Simulation summary

At the r2SCAN meta-GGA level, CuTi6N3S6 (space group P-31m) shows a shear modulus μ of 44 GPa and a Young's modulus of 116 GPa.
At the HSE06 hybrid DFT level, Ba3Sn2Te6 (space group R-3c) shows a theoretical E_g of 1.48 eV.
According to r²SCAN+rVV10, YAsS (space group Cmce) has an average volume per atom of 20.6 A^3/atom.
According to r²SCAN+rVV10, ordered BiCd0.5Zn0.5O2Br0.5Cl0.5 (space group Pm) has a theoretical E_g of 3.34 eV.